Relaxed structures from a DFT study of Mn substituting for Ni at the Σ5 (210)[001] symmetric tilt grain boundary in fluorite NiSi2

They can include metastable forms and reference structures, such as a clean host or a free molecule. Learned potentials proposed many of the starting structures, and made any amorphous part.

A periodic cell (MnNi83Si168), relaxed in r2SCAN with the first 42 atoms held:
252
Lattice="10.7722 0 0 5.3861 12.0437 0 0 0 25.7388" pbc="T T T"
Si 12.147 4.046 0.102
Si 4.014 4.057 0.12
Ni 2.696 5.966 0.09
Si 9.455 10.068 0.102
Si 12.093 10.079 0.12
Ni 10.775 11.988 0.09
Si 9.263 4.115 0.163
Si 6.57 10.136 0.163
Si 6.797 3.93 0.279
Si 14.876 9.952 0.279
Ni 10.621 0.058 0.409
Ni 7.928 6.08 0.409
Si 1.195 1.73 1.262
Si 4.316 1.717 1.298
Si 9.155 1.817 1.287
Si 12.395 7.739 1.298
Si 6.462 7.84 1.287
Si 9.274 7.751 1.262
Ni 6.696 1.787 1.36
Ni 4.003 7.809 1.36
Ni 10.716 3.628 1.915
Ni 8.023 9.65 1.915
Ni 5.268 3.761 1.99
Ni 13.347 9.783 1.99
Si 3.988 5.501 23.761
Si 6.817 5.533 23.784
Si 9.336 5.643 23.813
Si 12.13 5.596 23.805
Si 12.068 11.523 23.761
Si 9.437 11.618 23.805
Si 14.896 11.555 23.784
Si 6.643 11.665 23.813
Ni 5.478 3.757 24.126
Ni 10.667 3.772 24.136
Ni 7.974 9.794 24.136
Ni 13.557 9.779 24.126
Si 9.615 1.795 24.716
Si 6.922 7.817 24.716
Si 6.573 1.77 24.83
Si 3.88 7.792 24.83
Si 2.765 2.062 25.245
Si 10.844 8.084 25.245
Si 12.138 5.445 2.307
Si 3.984 5.641 2.292
Si 9.444 11.467 2.306
Si 12.061 11.662 2.289
Si 6.719 5.473 2.424
Si 9.37 5.471 2.361
Si 6.677 11.495 2.359
Si 14.798 11.496 2.423
Ni 2.698 1.209 3.015
Ni 10.776 7.23 3.016
Ni 8.148 1.217 3.221
Ni 5.458 7.239 3.224
Si 6.711 2.992 3.6
Si 12.11 3.008 3.648
Si 14.793 9.016 3.596
Si 4.007 3.029 3.694
Si 9.45 3.016 3.736
Si 6.758 9.039 3.738
Si 9.417 9.03 3.65
Si 12.084 9.052 3.689
Ni 2.654 4.868 4.149
Ni 10.733 10.891 4.143
Ni 8.098 4.836 4.199
Ni 5.407 10.863 4.197
Si 1.382 0.586 4.839
Si 4.02 0.608 4.834
Si 9.456 6.606 4.837
Si 12.098 6.628 4.834
Si 6.725 0.582 4.877
Si 9.458 0.577 4.904
Si 4.034 6.601 4.879
Si 6.77 6.598 4.906
Ni 5.372 2.382 5.491
Ni 10.829 2.378 5.501
Ni 8.139 8.401 5.507
Ni 13.452 8.405 5.484
Si 4.025 4.219 5.992
Si 6.74 4.184 6.003
Si 9.445 4.197 6.012
Si 12.139 4.222 6.002
Si 6.755 10.222 6.01
Si 9.452 10.245 6.001
Si 12.102 10.24 5.985
Si 14.817 10.209 5.993
Ni 10.779 5.987 6.64
Ni 8.096 12.013 6.645
Ni 5.394 5.963 6.676
Ni 13.462 11.988 6.675
Si 9.442 1.736 7.256
Si 1.374 1.756 7.271
Si 4.054 1.766 7.296
Si 6.729 1.752 7.285
Si 6.755 7.75 7.261
Si 4.044 7.769 7.269
Si 9.447 7.772 7.282
Si 12.127 7.783 7.279
Ni 2.699 3.601 7.77
Ni 8.101 3.569 7.766
Ni 5.407 9.591 7.753
Ni 10.782 9.62 7.77
Si 9.441 5.361 8.446
Si 12.112 5.373 8.439
Si 6.753 11.378 8.433
Si 9.426 11.391 8.447
Si 4.072 5.34 8.492
Si 6.735 5.323 8.492
Si 12.15 11.371 8.497
Si 14.818 11.354 8.466
Ni 10.789 1.106 9.038
Ni 5.396 1.112 9.09
Ni 8.09 7.112 9.065
Ni 13.476 7.128 9.057
Si 6.748 8.924 9.545
Si 9.455 2.931 9.553
Si 1.336 2.975 9.566
Si 4.026 2.96 9.633
Si 4.057 8.96 9.615
Si 9.419 8.976 9.571
Si 12.148 9.003 9.607
Si 6.773 2.927 9.654
Ni 10.765 4.762 10.247
Ni 8.073 10.758 10.249
Ni 5.406 4.694 10.256
Ni 13.509 10.753 10.259
Si 6.722 0.425 10.944
Si 1.265 0.474 10.929
Si 4.084 0.5 10.899
Si 4.024 6.432 10.92
Si 12.162 6.546 10.878
Si 9.532 0.374 10.962
Si 6.822 6.378 11.016
Si 9.356 6.566 10.98
Ni 5.438 8.256 11.238
Ni 10.747 8.331 11.236
Ni 8.197 2.236 11.277
Ni 2.603 2.254 11.259
Si 6.518 10.187 11.828
Si 9.182 4.275 11.856
Si 12.25 4.249 11.96
Si 9.588 10.245 11.958
Si 5.285 3.939 12.363
Si 13.368 9.977 12.363
Ni 13.455 6.079 12.937
Ni 5.38 0.033 12.966
Si 4.067 1.943 12.993
Si 6.693 1.982 12.97
Si 9.626 1.951 13.031
Si 6.756 7.918 13.038
Si 4.006 7.997 12.972
Si 12.147 7.98 13
Si 1.274 2.073 13.137
Mn 8.197 6.117 13.136
Si 9.498 8.06 13.154
Ni 5.59 11.891 13.249
Si 6.912 4.344 14.069
Si 7.022 10.162 14.149
Si 14.935 10.313 14.133
Ni 12.154 4.242 14.223
Si 3.752 4.303 14.159
Si 9.623 4.298 14.158
Ni 9.443 10.201 14.212
Si 11.853 10.33 14.184
Ni 2.799 2.245 14.847
Ni 8.143 2.402 14.765
Ni 5.387 8.425 14.816
Ni 10.943 8.295 14.893
Si 4.093 0.359 15.148
Si 6.713 0.595 15.166
Si 9.497 0.558 15.202
Si 12.184 6.396 15.17
Si 4.02 6.588 15.184
Si 6.806 6.588 15.188
Si 9.418 6.593 15.245
Si 1.354 0.53 15.279
Ni 5.389 4.811 15.861
Ni 13.459 10.87 15.889
Ni 10.7 4.812 16.079
Ni 8.005 10.815 16.082
Si 1.365 3.032 16.455
Si 4.067 3 16.541
Si 6.742 3.019 16.49
Si 9.451 9.041 16.464
Si 14.8 9.055 16.536
Si 9.402 3.013 16.588
Si 6.698 9.017 16.603
Si 12.176 9.036 16.587
Ni 5.414 1.159 16.996
Ni 13.508 7.175 17.027
Ni 10.754 1.188 17.056
Ni 8.059 7.209 17.067
Si 4.069 5.415 17.69
Si 6.701 5.441 17.68
Si 12.119 5.444 17.741
Si 9.431 11.463 17.736
Si 12.132 11.452 17.701
Si 14.78 11.471 17.705
Si 9.391 5.452 17.759
Si 6.698 11.467 17.764
Ni 2.708 3.646 18.343
Ni 8.018 3.644 18.355
Ni 5.325 9.672 18.375
Ni 10.787 9.669 18.359
Si 4.055 1.809 18.843
Si 1.341 1.843 18.853
Si 6.7 1.805 18.855
Si 9.403 1.827 18.867
Si 4.02 7.82 18.873
Si 6.712 7.846 18.875
Si 12.132 7.826 18.86
Si 9.417 7.862 18.861
Ni 8.057 0.037 19.507
Ni 2.695 0.062 19.532
Ni 5.376 6.051 19.504
Ni 10.771 6.082 19.541
Si 6.707 4.266 20.131
Si 9.408 4.291 20.108
Si 12.12 4.274 20.138
Si 6.72 10.314 20.116
Si 9.426 10.295 20.144
Si 14.78 10.295 20.14
Si 4.023 4.257 20.152
Si 12.103 10.28 20.163
Ni 5.371 2.422 20.634
Ni 10.748 2.456 20.618
Ni 13.453 8.444 20.641
Ni 8.055 8.479 20.627
Si 6.725 0.648 21.308
Si 1.349 0.704 21.329
Si 9.402 0.667 21.295
Si 4.035 6.665 21.304
Si 6.713 6.684 21.294
Si 9.426 6.723 21.332
Si 4.005 0.678 21.363
Si 12.085 6.698 21.367
Ni 2.678 4.904 21.946
Ni 8.073 4.924 21.9
Ni 10.756 10.928 21.949
Ni 5.379 10.952 21.9
Si 6.741 3.058 22.422
Si 9.399 3.099 22.406
Si 6.703 9.122 22.409
Si 14.825 9.081 22.426
Si 4.042 3.051 22.505
Si 12.078 3.088 22.504
Si 9.386 9.11 22.507
Si 12.119 9.074 22.51
Ni 2.654 1.31 23.133
Ni 8.07 1.27 23.109
Ni 5.378 7.29 23.107
Ni 10.734 7.332 23.135

A periodic cell (MnNi83Si168), relaxed in r2SCAN with the first 42 atoms held:
252
Lattice="10.7722 0 0 5.3861 12.0437 0 0 0 25.7388" pbc="T T T"
Si 12.147 4.046 0.102
Si 4.014 4.057 0.12
Ni 2.696 5.966 0.09
Si 9.455 10.068 0.102
Si 12.093 10.079 0.12
Ni 10.775 11.988 0.09
Si 9.263 4.115 0.163
Si 6.57 10.136 0.163
Si 6.797 3.93 0.279
Si 14.876 9.952 0.279
Ni 10.621 0.058 0.409
Ni 7.928 6.08 0.409
Si 1.195 1.73 1.262
Si 4.316 1.717 1.298
Si 9.155 1.817 1.287
Si 12.395 7.739 1.298
Si 6.462 7.84 1.287
Si 9.274 7.751 1.262
Ni 6.696 1.787 1.36
Ni 4.003 7.809 1.36
Ni 10.716 3.628 1.915
Ni 8.023 9.65 1.915
Ni 5.268 3.761 1.99
Ni 13.347 9.783 1.99
Si 3.988 5.501 23.761
Si 6.817 5.533 23.784
Si 9.336 5.643 23.813
Si 12.13 5.596 23.805
Si 12.068 11.523 23.761
Si 9.437 11.618 23.805
Si 14.896 11.555 23.784
Si 6.643 11.665 23.813
Ni 5.478 3.757 24.126
Ni 10.667 3.772 24.136
Ni 7.974 9.794 24.136
Ni 13.557 9.779 24.126
Si 9.615 1.795 24.716
Si 6.922 7.817 24.716
Si 6.573 1.77 24.83
Si 3.88 7.792 24.83
Si 2.765 2.062 25.245
Si 10.844 8.084 25.245
Si 12.138 5.443 2.309
Si 3.985 5.641 2.292
Si 9.445 11.467 2.308
Si 12.064 11.664 2.293
Si 6.719 5.474 2.424
Si 9.372 5.472 2.361
Si 6.676 11.494 2.359
Si 14.801 11.496 2.425
Ni 2.693 1.207 3.012
Ni 10.78 7.235 2.996
Ni 8.156 1.218 3.222
Ni 5.457 7.24 3.225
Si 6.717 2.994 3.594
Si 9.421 9.028 3.644
Si 14.795 9.018 3.599
Si 4.002 3.027 3.687
Si 9.454 3.019 3.745
Si 12.11 3.01 3.655
Si 6.756 9.042 3.736
Si 12.085 9.049 3.69
Ni 2.655 4.867 4.148
Ni 10.734 10.887 4.147
Ni 8.102 4.841 4.2
Ni 5.408 10.866 4.202
Si 1.383 0.593 4.844
Si 4.018 0.605 4.828
Si 9.462 6.616 4.818
Si 12.103 6.637 4.814
Si 6.73 0.578 4.875
Si 9.463 0.586 4.913
Si 4.03 6.604 4.88
Si 6.773 6.601 4.906
Ni 5.373 2.371 5.463
Ni 10.835 2.384 5.513
Ni 8.142 8.406 5.5
Ni 13.452 8.409 5.485
Si 4.039 4.215 5.975
Si 6.727 4.182 5.984
Si 9.451 4.208 6.025
Si 12.152 4.229 6.023
Si 6.764 10.23 6.008
Si 9.454 10.246 6.005
Si 12.104 10.24 5.991
Si 14.813 10.215 5.996
Ni 10.794 6.007 6.598
Ni 8.103 12.024 6.644
Ni 5.387 5.966 6.67
Ni 13.462 11.996 6.675
Si 6.738 7.766 7.242
Si 9.441 1.75 7.271
Si 1.38 1.774 7.295
Si 4.075 1.768 7.288
Si 6.721 1.753 7.271
Si 4.051 7.782 7.27
Si 9.46 7.768 7.271
Si 12.137 7.776 7.295
Ni 8.071 3.564 7.735
Ni 5.411 9.607 7.743
Ni 2.746 3.595 7.755
Ni 10.787 9.623 7.775
Si 9.464 5.364 8.427
Si 12.114 5.375 8.442
Si 6.759 11.386 8.426
Si 9.433 11.403 8.443
Si 6.745 5.332 8.469
Si 4.07 5.351 8.502
Si 14.809 11.344 8.466
Si 12.157 11.367 8.503
Ni 10.778 1.086 9.039
Ni 8.066 7.149 9.021
Ni 5.41 1.122 9.088
Ni 13.51 7.162 9.069
Si 6.751 8.961 9.533
Si 6.794 2.944 9.639
Si 1.342 3.003 9.574
Si 4.033 2.979 9.641
Si 9.46 2.962 9.55
Si 4.101 8.961 9.637
Si 9.416 8.983 9.563
Si 12.125 8.98 9.636
Mn 10.775 4.772 10.207
Ni 8.083 10.778 10.241
Ni 5.434 4.72 10.266
Ni 13.505 10.724 10.266
Si 6.718 0.403 10.947
Si 9.509 0.388 10.931
Si 1.263 0.501 10.909
Si 4.109 0.502 10.901
Si 4.013 6.435 10.941
Si 9.398 6.517 10.86
Si 12.141 6.537 10.857
Si 6.875 6.376 10.975
Ni 2.634 2.233 11.266
Ni 8.164 2.216 11.277
Ni 5.509 8.252 11.268
Ni 10.692 8.332 11.266
Si 9.311 4.191 11.816
Si 6.54 10.252 11.847
Si 12.201 4.242 11.929
Si 9.575 10.278 11.965
Si 5.301 3.945 12.365
Si 13.371 9.96 12.367
Ni 5.386 0.039 13.004
Si 4.075 1.946 13.001
Si 9.569 1.918 13.033
Si 6.694 1.962 12.975
Ni 2.71 6.057 12.986
Si 6.898 7.922 13.039
Si 12.154 7.946 12.977
Si 4.017 7.987 12.964
Si 1.308 2.078 13.138
Si 9.363 8.074 13.126
Ni 8.209 5.943 13.267
Ni 5.52 12.011 13.264
Si 6.867 4.281 14.13
Si 14.955 10.315 14.117
Si 9.645 4.201 14.169
Ni 12.148 4.212 14.221
Si 3.759 4.285 14.168
Si 6.993 10.224 14.153
Ni 9.456 10.229 14.231
Si 11.844 10.298 14.17
Ni 8.119 2.385 14.792
Ni 10.888 8.256 14.846
Ni 5.438 8.42 14.781
Ni 2.811 2.243 14.864
Si 12.175 6.38 15.149
Si 4.094 0.364 15.165
Si 9.471 0.545 15.225
Si 6.707 0.562 15.177
Si 4.015 6.593 15.165
Si 6.78 6.566 15.224
Si 1.354 0.539 15.289
Si 9.429 6.558 15.29
Ni 5.373 4.808 15.885
Ni 13.456 10.824 15.883
Ni 10.694 4.793 16.089
Ni 8.004 10.815 16.087
Si 1.359 3.019 16.462
Si 6.729 3.006 16.52
Si 4.043 9.027 16.513
Si 9.443 9.035 16.456
Si 4.069 2.985 16.562
Si 9.395 2.994 16.603
Si 6.701 9.018 16.606
Si 12.144 9 16.552
Ni 5.419 1.145 17.016
Ni 13.499 7.166 17.009
Ni 10.746 1.17 17.063
Ni 8.053 7.195 17.067
Si 4.052 5.408 17.7
Si 6.693 5.427 17.704
Si 12.12 5.434 17.739
Si 12.134 11.428 17.699
Si 14.771 11.447 17.703
Si 9.427 11.454 17.741
Si 9.388 5.438 17.773
Si 6.694 11.456 17.77
Ni 10.781 9.652 18.348
Ni 2.701 3.631 18.352
Ni 8.016 3.634 18.37
Ni 5.321 9.655 18.372
Si 1.334 1.829 18.86
Si 4.052 1.798 18.855
Si 6.701 1.792 18.869
Si 9.399 1.813 18.875
Si 4.007 7.813 18.866
Si 6.705 7.836 18.876
Si 12.133 7.819 18.85
Si 9.414 7.851 18.862
Ni 8.057 0.024 19.509
Ni 2.692 0.052 19.539
Ni 5.364 6.046 19.51
Ni 10.773 6.075 19.54
Si 6.701 4.261 20.138
Si 9.409 4.285 20.116
Si 12.117 4.266 20.144
Si 6.714 10.306 20.117
Si 9.425 10.287 20.142
Si 14.78 10.283 20.138
Si 4.017 4.248 20.159
Si 12.096 10.27 20.156
Ni 5.369 2.416 20.641
Ni 10.745 2.448 20.624
Ni 13.448 8.438 20.64
Ni 8.052 8.471 20.624
Si 6.725 0.64 21.308
Si 1.348 0.697 21.333
Si 9.399 0.658 21.297
Si 4.032 6.663 21.308
Si 6.707 6.681 21.297
Si 9.427 6.72 21.333
Si 4.003 0.671 21.366
Si 12.082 6.694 21.367
Ni 2.676 4.901 21.949
Ni 8.071 4.924 21.9
Ni 5.378 10.946 21.901
Ni 10.755 10.922 21.948
Si 6.741 3.055 22.425
Si 9.397 3.096 22.409
Si 6.703 9.118 22.409
Si 14.82 9.076 22.424
Si 4.041 3.049 22.509
Si 12.076 3.085 22.506
Si 9.384 9.107 22.507
Si 12.119 9.071 22.509
Ni 2.653 1.309 23.135
Ni 8.07 1.268 23.11
Ni 5.377 7.29 23.11
Ni 10.732 7.331 23.135

A periodic cell (MnNi83Si168), relaxed in r2SCAN with the first 42 atoms held:
252
Lattice="10.7722 0 0 5.3861 12.0437 0 0 0 25.7388" pbc="T T T"
Si 12.147 4.046 0.102
Si 4.014 4.057 0.12
Ni 2.696 5.966 0.09
Si 9.455 10.068 0.102
Si 12.093 10.079 0.12
Ni 10.775 11.988 0.09
Si 9.263 4.115 0.163
Si 6.57 10.136 0.163
Si 6.797 3.93 0.279
Si 14.876 9.952 0.279
Ni 10.621 0.058 0.409
Ni 7.928 6.08 0.409
Si 1.195 1.73 1.262
Si 4.316 1.717 1.298
Si 9.155 1.817 1.287
Si 12.395 7.739 1.298
Si 6.462 7.84 1.287
Si 9.274 7.751 1.262
Ni 6.696 1.787 1.36
Ni 4.003 7.809 1.36
Ni 10.716 3.628 1.915
Ni 8.023 9.65 1.915
Ni 5.268 3.761 1.99
Ni 13.347 9.783 1.99
Si 3.988 5.501 23.761
Si 6.817 5.533 23.784
Si 9.336 5.643 23.813
Si 12.13 5.596 23.805
Si 12.068 11.523 23.761
Si 9.437 11.618 23.805
Si 14.896 11.555 23.784
Si 6.643 11.665 23.813
Ni 5.478 3.757 24.126
Ni 10.667 3.772 24.136
Ni 7.974 9.794 24.136
Ni 13.557 9.779 24.126
Si 9.615 1.795 24.716
Si 6.922 7.817 24.716
Si 6.573 1.77 24.83
Si 3.88 7.792 24.83
Si 2.765 2.062 25.245
Si 10.844 8.084 25.245
Si 12.138 5.447 2.307
Si 3.984 5.643 2.292
Si 9.445 11.467 2.305
Si 12.063 11.664 2.29
Si 6.719 5.476 2.424
Si 9.371 5.474 2.359
Si 6.679 11.496 2.356
Si 14.798 11.497 2.421
Ni 2.7 1.212 3.011
Ni 10.778 7.233 3.014
Ni 8.15 1.221 3.22
Ni 5.458 7.243 3.224
Si 6.715 2.998 3.597
Si 12.113 3.013 3.647
Si 9.418 9.032 3.648
Si 14.794 9.019 3.598
Si 4.006 3.034 3.691
Si 9.449 3.022 3.736
Si 6.759 9.042 3.737
Si 12.087 9.053 3.692
Ni 2.655 4.873 4.147
Ni 10.733 10.892 4.144
Ni 8.101 4.846 4.2
Ni 5.409 10.868 4.193
Si 1.383 0.593 4.832
Si 4.024 0.615 4.827
Si 9.463 6.614 4.838
Si 12.101 6.636 4.834
Si 6.723 0.586 4.872
Si 9.463 0.583 4.899
Si 4.035 6.608 4.881
Si 6.769 6.606 4.908
Ni 5.374 2.391 5.481
Ni 10.833 2.388 5.5
Ni 8.142 8.406 5.507
Ni 13.455 8.411 5.486
Si 4.028 4.226 5.988
Si 6.737 4.194 5.995
Si 9.453 4.21 6.009
Si 12.146 4.231 6.002
Si 6.76 10.231 6.003
Si 9.455 10.25 6.002
Si 12.104 10.245 5.987
Si 14.82 10.216 5.991
Ni 10.794 6.002 6.646
Ni 8.102 12.024 6.633
Ni 5.388 5.973 6.68
Ni 13.462 11.995 6.663
Si 9.439 1.739 7.244
Si 1.379 1.764 7.266
Si 4.06 1.779 7.287
Si 6.735 1.762 7.27
Si 4.043 7.784 7.281
Si 6.753 7.763 7.26
Si 9.455 7.785 7.28
Si 12.143 7.8 7.296
Ni 5.414 9.604 7.747
Ni 2.711 3.611 7.77
Ni 8.101 3.58 7.751
Ni 10.789 9.629 7.776
Si 9.442 5.369 8.427
Si 12.133 5.388 8.442
Si 6.761 11.392 8.422
Si 9.443 11.415 8.429
Si 6.734 5.334 8.48
Si 4.076 5.357 8.508
Si 12.156 11.379 8.495
Si 14.809 11.352 8.459
Ni 10.781 1.102 9.029
Ni 5.41 1.135 9.07
Ni 8.091 7.127 9.059
Ni 13.487 7.152 9.09
Si 9.448 2.921 9.529
Si 1.34 2.968 9.55
Si 6.772 8.973 9.532
Si 4.045 2.983 9.639
Si 6.769 2.951 9.637
Si 4.093 8.971 9.645
Si 9.427 8.995 9.567
Si 12.124 9.001 9.65
Ni 10.772 4.75 10.22
Ni 8.109 10.8 10.221
Ni 5.424 4.729 10.275
Ni 13.504 10.743 10.255
Si 6.722 0.427 10.934
Si 1.262 0.491 10.911
Si 4.105 0.534 10.888
Si 4.042 6.484 10.95
Si 9.366 6.515 10.929
Si 12.158 6.543 10.887
Si 9.519 0.378 10.953
Si 6.837 6.396 10.989
Ni 2.607 2.263 11.244
Ni 8.178 2.241 11.252
Ni 5.527 8.294 11.251
Ni 10.694 8.298 11.27
Si 9.267 4.187 11.828
Si 12.253 4.231 11.944
Si 6.638 10.256 11.879
Si 9.576 10.275 11.954
Si 5.3 3.98 12.39
Si 13.443 9.986 12.367
Ni 13.418 6.044 12.904
Ni 5.377 0.071 12.962
Si 9.544 1.932 13.037
Si 4.058 1.981 12.989
Si 6.704 1.991 12.966
Si 4.025 7.975 12.991
Si 12.18 7.989 12.998
Si 1.317 2.084 13.143
Ni 8.279 5.898 13.143
Si 6.874 7.882 13.065
Si 9.324 8.097 13.139
Ni 0.11 0.036 13.202
Si 6.884 4.33 14.141
Si 11.842 10.313 14.146
Si 9.678 4.194 14.161
Ni 12.134 4.213 14.217
Si 3.745 4.344 14.186
Si 6.864 10.212 14.222
Ni 9.461 10.257 14.213
Si 14.99 10.293 14.15
Ni 8.115 2.398 14.792
Ni 10.871 8.264 14.842
Mn 5.427 8.389 14.784
Ni 2.809 2.262 14.864
Si 12.197 6.395 15.141
Si 4.103 0.389 15.152
Si 9.46 0.532 15.214
Si 6.692 0.581 15.173
Si 4.06 6.614 15.248
Si 1.353 0.536 15.276
Si 6.74 6.585 15.29
Si 9.408 6.557 15.271
Ni 5.378 4.76 15.912
Ni 13.414 10.85 15.879
Ni 10.694 4.801 16.08
Ni 8.031 10.841 16.074
Si 1.357 3.024 16.465
Si 6.736 2.991 16.533
Si 4.039 9.011 16.493
Si 9.43 9.038 16.457
Si 12.149 8.998 16.545
Si 4.064 2.97 16.576
Si 9.395 2.996 16.606
Si 6.701 9.001 16.581
Ni 5.417 1.141 17.032
Ni 13.453 7.148 17.048
Ni 10.745 1.165 17.052
Ni 8.092 7.178 17.097
Si 4.046 5.406 17.701
Si 6.701 5.425 17.709
Si 9.431 11.448 17.745
Si 12.126 11.424 17.706
Si 14.765 11.43 17.684
Si 9.408 5.427 17.787
Si 12.098 5.42 17.76
Si 6.7 11.443 17.755
Ni 2.69 3.626 18.36
Ni 8.028 3.629 18.378
Ni 10.781 9.643 18.351
Ni 5.325 9.662 18.377
Si 1.329 1.814 18.856
Si 4.046 1.792 18.857
Si 6.707 1.786 18.87
Si 9.405 1.8 18.871
Si 4.005 7.82 18.855
Si 6.707 7.84 18.865
Si 9.428 7.84 18.878
Si 12.117 7.809 18.868
Ni 2.689 0.043 19.54
Ni 8.062 0.016 19.508
Ni 5.362 6.046 19.509
Ni 10.771 6.057 19.573
Si 6.702 4.26 20.136
Si 9.408 4.273 20.128
Si 6.71 10.301 20.119
Si 9.422 10.28 20.141
Si 14.786 10.279 20.141
Si 4.015 4.246 20.158
Si 12.118 4.255 20.155
Si 12.099 10.264 20.152
Ni 5.37 2.413 20.638
Ni 10.746 2.436 20.625
Ni 13.451 8.437 20.643
Ni 8.05 8.467 20.628
Si 6.727 0.637 21.305
Si 9.399 0.649 21.297
Si 1.349 0.689 21.334
Si 4.032 6.661 21.306
Si 6.704 6.678 21.294
Si 9.42 6.715 21.342
Si 4.002 0.669 21.364
Si 12.089 6.691 21.373
Ni 8.065 4.918 21.906
Ni 5.379 10.943 21.911
Ni 10.756 10.921 21.945
Ni 2.68 4.896 21.954
Si 6.737 3.051 22.424
Si 9.396 3.092 22.41
Si 6.703 9.116 22.411
Si 14.82 9.075 22.426
Si 4.044 3.047 22.509
Si 12.077 3.081 22.507
Si 9.383 9.107 22.506
Si 12.121 9.072 22.509
Ni 2.655 1.308 23.134
Ni 8.069 1.267 23.109
Ni 5.377 7.289 23.11
Ni 10.733 7.332 23.136
